Computed values

H-terminated Si(001)-(2×1) with rebonded SB steps, reaction H* + H* → H2(g) (recombinative desorption) at two neighbouring rebonded atoms at a step's foot (Si-H and Si-H), slab model with a 4.73 nm² lateral cell by transition-state theory on r²SCAN+rVV10 (remark: this method missed its lab check on barriers) => log10 of the rate constant of crossing the barrier in s⁻¹ (400 °C) -3.1, log10 of the rate constant of crossing the barrier in s⁻¹ (600 °C) 0.9, log10 of the rate constant of crossing the barrier in s⁻¹ (800 °C) 3.4, log10 of the rate constant of crossing the barrier in s⁻¹ (1000 °C) 5.1
Ru(0001) surface, no adsorbates or surface termination groups, reaction NMe2* + H* → HNMe2 (ligand's removal by adsorbed hydrogen; following HNMe2 → NMe2* + H*), slab model with a 1.01 nm² lateral cell by transition-state theory on RPBE//r²SCAN+rVV10 (remark: not checked against measurements; the products lie above the transition state) => log10 of the rate constant of crossing the barrier in s⁻¹ (100 °C) -1.2, log10 of the rate constant of crossing the barrier in s⁻¹ (200 °C) 2.0, log10 of the rate constant of crossing the barrier in s⁻¹ (300 °C) 4.1, log10 of the rate constant of crossing the barrier in s⁻¹ (400 °C) 5.6